First-principles data

r2SCAN gives LaZn7 [Immm] an interband part of Im ε(ω) at a photon energy of 3 eV of 12 and an interband part of Im ε(ω) at a photon energy of 5 eV of 7.4.
r2SCAN predicts that La2Pd6Sn [P-3m1] has an interband part of Im ε(ω) at a photon energy of 0.5 eV of 71, an interband part of Im ε(ω) at a photon energy of 0.75 eV of 30, an interband part of Im ε(ω) at a photon energy of 1 eV of 21, an interband part of Im ε(ω) at a photon energy of 1.25 eV of 20, an interband part of Im ε(ω) at a photon energy of 1.5 eV of 19 and an interband part of Im ε(ω) at a photon energy of 2 eV of 21.
r2SCAN predicts that Ba2MgAg4Ga3 [P-4m2] has an interband part of Im ε(ω) at a photon energy of 0.5 eV of 84, an interband part of Im ε(ω) at a photon energy of 0.75 eV of 45, an interband part of Im ε(ω) at a photon energy of 1 eV of 36, an interband part of Im ε(ω) at a photon energy of 1.25 eV of 24, an interband part of Im ε(ω) at a photon energy of 1.5 eV of 21 and an interband part of Im ε(ω) at a photon energy of 2 eV of 13.
r2SCAN predicts that Sc6C2NS3 [C2/m] has an interband part of Im ε(ω) at a photon energy of 3 eV of 6.8 and an interband part of Im ε(ω) at a photon energy of 5 eV of 7.5.
r2SCAN gives Cu4AuZn [P21/m] an interband part of Im ε(ω) at a photon energy of 0.5 eV of 58, an interband part of Im ε(ω) at a photon energy of 0.75 eV of 21, an interband part of Im ε(ω) at a photon energy of 1 eV of 15, an interband part of Im ε(ω) at a photon energy of 1.25 eV of 19, an interband part of Im ε(ω) at a photon energy of 1.5 eV of 19 and an interband part of Im ε(ω) at a photon energy of 2 eV of 8.5.
r2SCAN predicts that Sr2Rh5B2 [R-3m] has an interband part of Im ε(ω) at a photon energy of 3 eV of 10 and an interband part of Im ε(ω) at a photon energy of 5 eV of 7.4.
r2SCAN gives DyCoIn5 [P4/mmm] an interband part of Im ε(ω) at a photon energy of 3 eV of 17 and an interband part of Im ε(ω) at a photon energy of 5 eV of 7.4.
r2SCAN predicts that Au3Cd [Pm-3m] has an interband part of Im ε(ω) at a photon energy of 3 eV of 7.9 and an interband part of Im ε(ω) at a photon energy of 5 eV of 4.0.
r2SCAN predicts that TiNiAuZn [F-43m] has an interband part of Im ε(ω) at a photon energy of 3 eV of 17 and an interband part of Im ε(ω) at a photon energy of 5 eV of 5.5.
r2SCAN predicts that TiRh3Zn2 [P4/mmm] has an interband part of Im ε(ω) at a photon energy of 0.5 eV of 65, an interband part of Im ε(ω) at a photon energy of 0.75 eV of 36, an interband part of Im ε(ω) at a photon energy of 1 eV of 32, an interband part of Im ε(ω) at a photon energy of 1.25 eV of 26, an interband part of Im ε(ω) at a photon energy of 1.5 eV of 25 and an interband part of Im ε(ω) at a photon energy of 2 eV of 19.
r2SCAN gives YMg2Sn2 [P4/mmm] an interband part of Im ε(ω) at a photon energy of 0.5 eV of 47, an interband part of Im ε(ω) at a photon energy of 0.75 eV of 35, an interband part of Im ε(ω) at a photon energy of 1 eV of 21, an interband part of Im ε(ω) at a photon energy of 1.25 eV of 18, an interband part of Im ε(ω) at a photon energy of 1.5 eV of 22 and an interband part of Im ε(ω) at a photon energy of 2 eV of 21.
r2SCAN+U gives LaNiO3 [I4/mcm] an interband part of Im ε(ω) at a photon energy of 3 eV of 2.6 and an interband part of Im ε(ω) at a photon energy of 5 eV of 1.1.